Simulation summary

1. PdCuZn2 [P4/mmm]: HSE06 (remark: doubtful: it includes the strain energy of another functional's geometry) formation enthalpy -0.4 eV/atom
2. Au₂WS₄ [I-42m], at the lattice parameters of Ag₂WS₄: r2SCAN+rVV10 (remark: without LO-TO splitting) highest Γ-point phonon frequency 440 1/cm
3. Mg4Pt3AuGa2 [C2], +3% biaxial strain in the (001) plane, other dimensions held: PET-OMAD-S (machine-learned potential) (remark: without LO-TO splitting) highest Γ-point phonon frequency 258 1/cm
4. ScNiCu [Cmcm]: PBEsol average volume per atom 14 Å³/atom
5. InSb₃Se₃Te₃ [Pm]: r2SCAN+rVV10 a-axis lattice constant 7.172 angstrom, cell length b 4.150 angstrom, c lattice constant 10.21 angstrom, theoretical density 6.148 g cm⁻³, average nearest-neighbor distance ⟨dNN⟩ 2.839 angstrom, conventional unit cell angle β 102.2 deg
6. ScGaN₂ [C2/m], at the lattice parameters of ScInN₂: HSE06 computed direct band gap 1.915 eV
7. CaSnN₂ [I-42d]: PBEsol+D3(BJ) (remark: doubtful: it includes the strain energy of another functional's geometry) formation enthalpy -0.7 eV/atom
8. Pb₂SiO₄ (lead orthosilicate) [I4/mmm]: HSE06 computed direct band gap 2.953 eV, directional harmonic mean hole mass ⟨1/mh*⟩⁻¹ 0.742 m_e
9. Zr₂NiAl [Pmm2]: HISS lowest optical-branch frequency at the BZ center (negative for an imaginary mode) 78.80 1/cm
10. corundum-type indium oxide [R-3c], ε_biax = +0.75% in the (11-20) plane: HSE06 computed direct band gap 2.665 eV [experimental value: unstrained In2O3 (bixbyite, Ia-3): optical gap = 3.71 eV]
11. Hg₂Cd₂Se₃Te [P-4m2]: r2SCAN (remark: without LO-TO splitting) highest Γ-point phonon frequency 175 1/cm
12. Sc₃Y₂Al₂N₇ [R-3m]: r2SCAN (remark: without LO-TO splitting) highest Γ-point phonon frequency 700 1/cm
13. GaB3As3Sb [P3m1]: SevenNet-0+D3(BJ) (machine-learned potential) single-crystal elastic constant C44 30.90 GPa, Hill-averaged Poisson ratio 0.339, HV (empirical estimate) 5.839 GPa, longitudinal acoustic velocity (polycrystalline average) 5.316 km/s, polycrystalline transverse sound velocity 2.624 km/s, θD from elastic constants 343.9 K
14. Rh2SnPb3 [Pn-3m]: HSE06 average volume per atom 23 Å³/atom
15. Ta2HfMoP4 [P3m1]: HSE06 computed band gap Eg 0.0 eV
16. RbNaMgSe₂ [I-4m2]: PET-OMat-S (machine-learned potential) single-crystal elastic constant C44 1.45 GPa, Hill-averaged Poisson ratio 0.334
17. B2 NiMn [Pm-3m]: r2SCAN-L D(E) averaged from about 0.2 eV below to about 0.2 eV above EF 0.703 states/eV per atom, Fermi-surface average of vF 3.796 10⁵ m/s, spin polarisation of the electronic states near the Fermi level -50.46 %, max. atomic spin moment ms 3.714 μB
18. HfPt6Si4 [P-6m2]: r2SCAN+SOC average volume per atom 15 Å³/atom
19. WHfS₄ [P-6m2], at the lattice parameters of WMoS₄: r2SCAN+D3(BJ) D(E) averaged from about 0.2 eV below to about 0.2 eV above EF 0.140 states/eV per atom
20. CaCo₃SnGe [P-6m2]: r2SCAN formation enthalpy 0.0 eV/atom
21. Pr₂Zr₂O₅S₂ [I4/mmm]: PBEsol+SOC net magnetization 0.4 μB per atom
22. Sr₂ScTaO₆ [R-3]: LC-ωPBE computed direct band gap 10.73 eV
23. LuCuGe [P6₃mc]: BEEF-vdW formation enthalpy -0.6 eV/atom
24. InGaB₂Sb₄ [Amm2]: r2SCAN theoretical density 5.852 g cm⁻³, average nearest-neighbor distance ⟨dNN⟩ 2.444 angstrom, a-axis lattice constant 4.044 angstrom, cell length b 8.110 angstrom, c lattice constant 12.00 angstrom, average distance from B to its 4 nearest neighbors 2.381 angstrom